Crystal & Case & Method & Remark & log10 uptake rate on Ru(0001) minus log10 uptake rate on HfO$_{2}$ at 150 °C & log10 uptake rate on Ru(0001) minus log10 uptake rate on HfO$_{2}$ at 250 °C \\
\hline
bare Ru(0001) vs. a-HfO$_{2}$ (6.7 OH/nm²) & initial uptake of (cyclopentadienyl)tris(dimethylamido)hafnium after the inhibitor (dimethylamino)trimethylsilane (100 Pa; a full layer wherever it stays), partial pressure of the precursor: 10 Pa & transition-state theory on rev-vdW-DF2//r2SCAN+rVV10 (no better than guessing on published processes) & this method missed its lab check on sticking probabilities; first steps on ideal surfaces, not a film's selectivity; one patch of a glass that a learned potential made; this approach missed its lab check on selectivity; uptake on HfO2 is rough; uptake on Ru(0001) may be too high & 11.6 & 9.4 \\